Calculated properties

Compound & Symmetry & Case & Functional & Remark & Result \\
\hline
Ca1 In2 Sb1 & P4/mmm, tetragonal & at 4.5 GPa & r²SCAN & - & electronic DOS in a window of about ±0.2 eV centered on the Fermi energy 0.407 states/eV per atom \\
CoGa2 & P4/mmm & - & GGA-PBEsol & - & electronic DOS in a window of about ±0.2 eV centered on the Fermi energy 0.547 states/eV per atom; Fermi-surface average of v$_F$ 5.340 10⁵ m/s \\
Ag3 Au2 Y3 & P-62m, hexagonal & uniaxial [11-20] strain of +1% & MS-PBEl & - & electronic DOS in a window of about ±0.2 eV centered on the Fermi energy 0.548 states/eV per atom \\
Fe7 Ni3 & C2/m, monoclinic & uniaxial [001] strain of -1% & BEEF-vdW & - & electronic DOS in a window of about ±0.2 eV centered on the Fermi energy 1.020 states/eV per atom; spin polarisation of the electronic states near the Fermi level -33.80 %; largest local spin magnetic moment μ$_{spin}$ 2.460 μB \\
Co4 Ti5 W1 & P4/mmm, tetragonal & - & r²SCAN & - & electronic DOS in a window of about ±0.2 eV centered on the Fermi energy 0.976 states/eV per atom \\
Pt3 Ta1 & Pm-3m, cubic & -1% isotropic strain within the (110) plane & optB88-vdW & - & electronic DOS in a window of about ±0.2 eV centered on the Fermi energy 1.279 states/eV per atom; Fermi-surface average of v$_F$ 2.505 10⁵ m/s \\
NiCuAl2 & P4/mmm & -1% biaxial strain in the (001) plane & WC & - & electronic DOS in a window of about ±0.2 eV centered on the Fermi energy 0.227 states/eV per atom; Fermi-surface average of v$_F$ 8.975 10⁵ m/s \\
F6 K2 Li1 & P-62m, hexagonal & - & PBEsol+D3(BJ) & doubtful: a missing or small moment may come from starting with too little spin, or none & electronic DOS in a window of about ±0.2 eV centered on the Fermi energy 1.874 states/eV per atom \\
Mo2 S3 & P2$_1$/m, monoclinic & +1.5% isotropic strain within the (001) plane & GGA-PBEsol & doubtful: the average over energy may be far from the value at the Fermi level itself, and can even change the other way & electronic DOS in a window of about ±0.2 eV centered on the Fermi energy 0.417 states/eV per atom \\
Te3 Ti1 & P2$_1$/m, monoclinic & uniaxial [100] strain of +3%, laterally clamped & optB88-vdW & - & electronic DOS in a window of about ±0.2 eV centered on the Fermi energy 0.368 states/eV per atom \\
Co1 Ni2 Se4 & C2/m, monoclinic & -0.5% isotropic strain within the (010) plane & vdW-DF-cx & - & electronic DOS in a window of about ±0.2 eV centered on the Fermi energy 0.654 states/eV per atom \\
Cr2 Fe1 & Cmcm, orthorhombic & - & LDA (VWN) & - & electronic DOS in a window of about ±0.2 eV centered on the Fermi energy 1.198 states/eV per atom; spin polarisation of the electronic states near the Fermi level 18.30 %; largest local spin magnetic moment μ$_{spin}$ 1.494 μB \\
Nb5 W4 & P-3m1, trigonal & - & r²SCAN & - & electronic DOS in a window of about ±0.2 eV centered on the Fermi energy 0.722 states/eV per atom \\
Nb5 Ru1 & P4/mmm, tetragonal & (001)-plane biaxial strain: +2%, cell clamped out of plane & GGA-PBEsol & - & electronic DOS in a window of about ±0.2 eV centered on the Fermi energy 0.779 states/eV per atom; E$_{strain}$ 17.68 meV per atom; direction-averaged in-plane stress σ$_{ip}$ (positive for tension) 8.863 GPa \\
B1 In1 P2 & P3m1, trigonal & - & TPSS & - & electronic DOS in a window of about ±0.2 eV centered on the Fermi energy 0.122 states/eV per atom \\
Al5 Co1 Pd1 Sr1 & Imm2, orthorhombic & - & r2SCAN+rVV10 & - & electronic DOS in a window of about ±0.2 eV centered on the Fermi energy 0.454 states/eV per atom \\